Computed values

Task: estimate the LDA result for neutral antisite La on the Ca sublattice (La_Ca) in Ca2LaFeO6 (space group No. 148) (40-site supercell) (remark: not the ground state).
Answer: total spin moment ms of the cell 11 μ_B and largest on-site spin moment 2.120 μ_B

Q: What does r2SCAN give for Mg on the Na site (Mg_Na) in NaLi2CrO4 (space group No. 121) (1 of 4 replaced)?
A: The total spin moment ms of the cell is 5 μ_B and the largest on-site spin moment is 1.239 μ_B.

Task: estimate the PBEsol result for a neutral vacancy on the P sublattice (V_P) (site 1 of 3) in ordered In0.5Al0.5BP2 (space group No. 25) (32-site supercell) (remark: doubtful: the moment doesn't fit the electron count, so bands are partly filled on this k-mesh).
Answer: total spin moment ms of the cell 0.751 μ_B and largest on-site spin moment 0.093 μ_B

Q: What does HISS give for Ag on the Cu site (Ag_Cu) (site 2 of 3) in Cu3ZnF8 (space group No. 8) (1 of 9 replaced) (remark: doubtful: the cell isn't fully relaxed)?
A: The total spin moment ms of the cell is 7 μ_B and the largest on-site spin moment is 0.876 μ_B.